Calculated properties

barium lanthanum manganese oxide (BaLa4Mn5O15) (C2/m)
functional: r2SCAN+U
net magnetic moment: 0.8 μB/atom

Ti3Al (trititanium aluminide) (Pm-3n)
functional: r2SCAN
net magnetic moment: 0.2 μB/atom